bare Cu(111) surface, F atom (bonded to Hf; one of 2 alike) of intact adsorbed HfF4, coverage 1.14 per nm²
functional: r²SCAN on r²SCAN+rVV10 geometries
Bader atomic charge q(F) in the electronic ground state: -0.67 e
atoms-in-molecules (AIM) charge on F with the core vacancy present and its charge counted: 0.03 e
core-hole-induced increase in the adsorbate's Bader electron count (overestimates CT): 0.54

4H-carborundum, O$_{\mathrm{i}}$–Si$_{\mathrm{C}}$ center, 4H polytype, charge 0, C1 symmetry, local vibrational mode: the 3rd highest of 3 found about its light atoms, an asymmetric Si-Si-Si stretch, in a phonon gap
functional: DFT-r2SCAN
remark: its lab check passed, but had no case like this; the structure changed as it relaxed
harmonic ¹⁶O → ¹⁸O isotope shift for the defect O atom: -3.9 cm-1
harmonic vibrational frequency shift on substituting ³⁰Si for the defect's ²⁸Si: -7.2 cm-1

am-InGaZnO$_4$, In atom (bonded to 5 O; 3.35 Å from the defect) at an O vacancy holding one H (charge +1; as H on metal; the missing O was bonded to 1 Ga and 3 Zn; nearest metals Zn at 1.8 Å, Zn at 1.9 Å, Zn at 2.6 Å, Ga at 3.0 Å and In at 3.4 Å)
functional: DFT-r2SCAN
remark: not checked against measurements; a learned potential made the glass; without the cell's charged background, about 0.2 eV higher per unit of positive charge; with the core hole its sign may differ
initial-state In 1s core-level binding energy shift relative to the In average in the defect-free film: -0.02 eV
defect-induced initial-state shift in the In 1s binding energy of the same atom: 0.13 eV

bare monoclinic WO3(001), ordered monolayer of the amine C10H6F17N (R-NH2 → RNH2*, R = 1H,1H,2H,2H-perfluorodecyl), 1.84 molecules per nm², 1 per cell
functional: optB88-vdW on rev-vdW-DF2 geometries
remark: not checked against measurements
monolayer formation energy per molecule from the uncoated substrate and the vapor (negative values favorable): -2.80 eV

gas-phase ion-pair dissociation e⁻ + TaOF$_3$ → TaF$_3$⁺ + O⁻ + e⁻
functional: B2GP-PLYP-D3(BJ)//ωB97X-D3(BJ)
remark: not checked against measurements
thermochemical threshold at 0 K: 14.89 eV

CuI(110), top Cu atom (originally bonded to 3 I) carrying 1 TMEDA (TMEDA = tetramethylethylenediamine), 1.52 nm² cell
functional: r²SCAN+rVV10
remark: includes a rearrangement of the surface
atoms-in-molecules (AIM) Bader charge of Cu: 0.47 e
total Bader charge on the ligands: 0.14 e
outward movement of the Cu atom: 1.96 Å
length of the shortest bond between Cu and a surface atom: 2.55 Å
number of remaining Cu–surface bonds: 2

reaction Ni(tmeda)* → Ni* + tmeda* on Si-terminated NiSi2(111), tmeda: tetramethylethylenediamine
functional: rev-vdW-DF2
remark: this method missed its lab check
transition-state energy relative to the adsorbed reactant: 0.48 eV

gas-phase protolysis WOCl4 + (CH3)2NNH2 → WO(CH3N(CH3)NH)Cl3 + HCl
functional: transition-state theory with Eckart tunneling on PBE0-D3(BJ)//ωB97X-D3(BJ)
remark: the same calculation in ωB97M-V missed its lab check on rates; overstated, as the saddle lies below the reactants
log10 k at 100 °C (high-pressure limit, k in cm³ molecule⁻¹ s⁻¹): -12.0
log10 k at 200 °C (high-pressure limit, k in cm³ molecule⁻¹ s⁻¹): -12.7
log10 k at 300 °C (high-pressure limit, k in cm³ molecule⁻¹ s⁻¹): -13.2
log10 k at 400 °C (high-pressure limit, k in cm³ molecule⁻¹ s⁻¹): -13.5

the reaction H2* + Cl* → HCl* + H* on Rh(111)
functional: harmonic transition-state theory on r²SCAN+rVV10//rev-vdW-DF2
remark: the same calculation in rev-vdW-DF2 missed its lab check on barriers; only an estimate, as no saddle converged; the slab's lower magnetic state isn't used
log10 of the site-normalized forward rate constant in s⁻¹ at unit coverages, 200 °C: -4.0
log10 of the site-normalized forward rate constant in s⁻¹ at unit coverages, 300 °C: -1.0
log10 of the site-normalized forward rate constant in s⁻¹ at unit coverages, 400 °C: 1.0
log10 of the reverse rate constant in s⁻¹ at 300 °C, per site at unit coverages: 7.7

atomic F adlayer on Ru(0001), 1.02 nm² cell
functional: optB88-vdW//rev-vdW-DF2
remark: at best metastable in rev-vdW-DF2; a forced packing, past saturation
E$_{form}$ per adsorbate (mean, 21.6 nm⁻², F$_2$(g) reference): -1.94 eV

otherwise H-covered Si(001)-2×1, band of the symmetric Si-B stretch of BH2 bonded to two Si (mixed with the motion of the slab's own bonds; one mode per cell) at the reacting site after the step B2H6(g) → BH3* + BH3(g) (at the two atoms of one dimer (bare Si and bare Si)), 2.4 nm² cell
functional: DFT-PBEsol
remark: not checked against measurements; the product may have lower forms
IR band intensity per simulation cell (electric field along the surface normal): 0.8 km/mol

C_Al in RhAl(110) (Al/Rh-terminated, site depth 4.3 Å), C relaxes off the site
functional: r²SCAN+rVV10 on rescaled rev-vdW-DF2 geometries
remark: the same calculation in rev-vdW-DF2 missed its lab check on pure metals
energy cost of replacing one aluminum atom by carbon, relative to gaseous CH$_4$ less 2 H$_2$ and to solid aluminum: 6.87 eV

α-cristobalite SiO2(101) with 4.9 Si-CH3 per nm², C atom (in C5H8O2; bonded to H and 2 C) of reacted acetylacetone (enol) (turned into C6H11O2 (with CH3 from the slab, on Si)), coverage 0.61 per nm²
functional: r²SCAN on r²SCAN+rVV10 geometries
remark: other products may be lower
Bader atomic charge q(C) in the electronic ground state: 0.20 e
atoms-in-molecules (AIM) charge on C with the core vacancy present and its charge counted: -1.23 e
core-hole-induced increase in the adsorbate's Bader electron count (overestimates CT): 0.21

gas-phase dissociation MoO2Cl(OEt)⁻ → MoO2(OEt)⁻ + Cl
functional: ωB97M-V//ωB97X-D3(BJ)
remark: not checked against measurements
ΔE of dissociation at 0 K: 4.37 eV

fcc gold, vacancy-assisted diffusion of substitutional germanium on gold sites, path: the lowest for long-range travel
functional: DFT-PBEsol
remark: a rival form or path lies close; this method missed its lab check
lowest principal value of the migration dipole tensor, P$_{saddle}$ − ⟨P$_{ground}$⟩ with the ground state averaged over its orientations (positive when it dilates the lattice): 0.5 eV
ΔP$_2$ (ΔP$_1$ ≤ ΔP$_2$ ≤ ΔP$_3$), principal values of the saddle-point elastic dipole minus the orientation-averaged ground-state dipole, positive = expansive: 0.6 eV
highest principal value of the activation elastic dipole tensor (saddle point minus orientation-averaged ground state, positive for expansion): 5.6 eV

CoSi$_2$ (cobalt disilicide), [11-2]-oriented open step edge on the (111) face, fluorite structure, unreconstructed, terrace ending in a whole Si-Co-Si layer, one layer high, from the vicinal (375) surface with terraces 9.4 Å wide, lowest-energy edge termination in PBEsol at midway chemical potentials, whose least coordinated atom is Si with 5 neighbours, with 1 more Si atom per period than the crystal and its terraces would have
functional: r²SCAN+rVV10 on rescaled PBEsol geometries
remark: such dipoles came out smaller than the few measured ones
step-edge dipole p$_{step}$ per unit cell along the step (positive if the work function drops): 0.349 D

atomic Si adsorbed on Ru/Si-terminated CsCl-type RuSi(110)
functional: r²SCAN+rVV10//rev-vdW-DF2
remark: the same calculation in rev-vdW-DF2 missed its lab check
formation energy referenced to gas-phase SiH$_4$ and H$_2$: 0.08 eV

isolated system of one neutral copper atom and one neutral lanthanum atom, lowest electronic state found, the interaction energy over the bare nuclei's repulsion
functional: scalar-relativistic r²SCAN
remark: not checked against measurements; r2SCAN's free La atom has a configuration that isn't the lowest in CCSD(T)
Coulomb screening function at an internuclear distance of 1 Å: 0.00638
Coulomb screening function at an internuclear distance of 1.1 Å: 0.00431
Coulomb screening function at an internuclear distance of 1.2 Å: 0.00294
Coulomb screening function at an internuclear distance of 1.3 Å: 0.00200
Coulomb screening function at an internuclear distance of 1.4 Å: 0.00134
Coulomb screening function at an internuclear distance of 1.5 Å: 0.000866

gaseous SO2H2, name: dihydridodioxosulfur
functional: PBE0-D3(BJ)//ωB97X-D3(BJ)
vertical ionization potential: 11.98 eV

the reaction TaCp(CO)4* + H* → Ta(CO)4* + CpH* on Si-terminated TaSi2(10-12)
functional: optB88-vdW//rev-vdW-DF2
remark: this method puts whole depositions too far uphill; the surface itself rearranges
reaction energy E$_{rxn}$, non-interacting separate adsorbates: -0.61 eV

HfO2 in Pca21, interstitial H next to interstitial H, charge +1, spin 1/2, about C1 symmetry, nucleus: O with 1 H at 1.04 Å and 3 Hf at 2.11 to 2.32 Å, 1.04 Å from the atom with the most spin
functional: DFT-HSE06
remark: this charge is never the stable one; the electron may be partly the host's own
smallest-magnitude principal value of the ¹⁷O hyperfine tensor: -92.8 MHz
intermediate-magnitude principal value of the ¹⁷O hyperfine tensor: -93.3 MHz
largest-magnitude principal value of the ¹⁷O hyperfine tensor: -140 MHz
core contribution to the ¹⁷O Fermi contact term: 11.6 MHz

transition state of the gas-phase abstraction Co(tmeda)Cl2 + CH3 → Co(CH3N(CH3)CH2CHN(CH3)CH3)Cl2 + CH4, triplet path; tmeda: tetramethylethylenediamine
functional: ωB97X-D3(BJ)
remark: spin-contaminated
C···H separation in the bond undergoing cleavage: 1.31 Å
MBO(C–H) for the breaking bond: 0.51
length of the forming C–H bond: 1.41 Å
Mayer bond order between the bond-forming C and H atoms: 0.53

single Ru adatom on the Mo(110) surface whose outermost layer is one-quarter In
functional: transition-state theory on RPBE with r²SCAN+rVV10's prefactor
remark: not checked against measurements; the added element's arrangement is assumed
site-to-site jump frequency per path along the easiest direction at 25 °C: 1.7e-12 s⁻¹
site-to-site jump frequency per path along the easiest direction at 100 °C: 1.1e-07 s⁻¹
site-to-site jump frequency per path along the easiest direction at 250 °C: 0.035 s⁻¹
site-to-site jump frequency per path along the easiest direction at 400 °C: 40 s⁻¹

bond scission in a free Mn(OH) molecule yielding Mn and OH
functional: CCSD(T)//ωB97X-D3(BJ)
remark: not checked against measurements
BDE(0 K): 3.35 eV